[HSE06 hybrid DFT] triclinic CuHg2GaTeS3 (P1, triclinic): computed energy gap = 0.86 eV